Simulation summary

Crystal & Method & Shortest bond from adsorbate N to surface Cu [Å] & C-N bond length within the adsorbate [Å] & N-N bond length within the adsorbate [Å] \\
\hline
(CH3)2NNH2 on the (111) surface of copper & rev-vdW-DF2 & 2.16 & 1.47 & 1.47 \\